Computed values

Calculations on ScFeAl5 in P4/mmm with OFR2 yield a N(E) within ~0.4 eV of EF of 0.435 states/eV per atom. With rVV10, we obtain for a neutral cobalt vacancy (VCo) (next to 6 Te) in Co₃Te₄ in #166 (28-atom cell) a N(E) within ~0.4 eV of EF of 0.970 states/eV per atom, a spin polarization near the Fermi level of -21.97 %, a total spin moment ms of the cell of 4.793 μB and a largest single-site spin moment (m_max) of 0.700 μB. Calculations on platinum-site gold (AuPt) (next to 3 Al and 5 Ru) in Ru₃Pt₄NiAl₄ in #8 (1 in 12) with DFT-HSE06 yield a N(E) within ~0.4 eV of EF of 0.464 states/eV per atom. With rVV10, we obtain for ZnPbTi₄N₂ in #187 a N(E) within ~0.4 eV of EF of 0.627 states/eV per atom. Calculations on CuNiAl₃ in #63 with OFR2 yield a N(E) within ~0.4 eV of EF of 0.389 states/eV per atom. With r²SCAN+D3(BJ)-ATM, we obtain for Ti₄Zn₂AlGa₅ in #8 a N(E) within ~0.4 eV of EF of 0.412 states/eV per atom. Calculations on Mo substituting for Nb (site 1 of 2) in ZrNb2WN4 in P3m1 (1 in 8) with DFT-HSE06 yield a N(E) within ~0.4 eV of EF of 0.228 states/eV per atom. With DFT-HSE06, we obtain for neutral interstitial lanthanum (Laᵢ) in La₂Ru₃CoGa₄ in #115 (30-atom cell) a N(E) within ~0.4 eV of EF of 0.385 states/eV per atom, a spin polarization near the Fermi level of -1.09 %, a total spin moment ms of the cell of 4.881 μB and a largest single-site spin moment (m_max) of 1.922 μB. Calculations on manganese-site copper (CuMn) in Mn₄Al₁₃Si₄ in #119 (1 in 8) with r²SCAN+rVV10 yield a N(E) within ~0.4 eV of EF of 0.386 states/eV per atom and a spin polarization near the Fermi level of 8.40 %. Calculations on sulfur-site bromine (BrS) (site 2 of 4) in Y₅S₇ in #12 (1 in 21) with DFT-r2SCAN yield a N(E) within ~0.4 eV of EF of 0.237 states/eV per atom. With LAK, we obtain for indium-site thallium (TlIn) in SrPt₄In in #216 (1 in 4) a N(E) within ~0.4 eV of EF of 0.353 states/eV per atom. Calculations on a neutral carbon vacancy (Vac(C)) (site 1 of 2) in Ti₃VC₃ in #63 (28-atom cell) with HISS yield a N(E) within ~0.4 eV of EF of 0.263 states/eV per atom.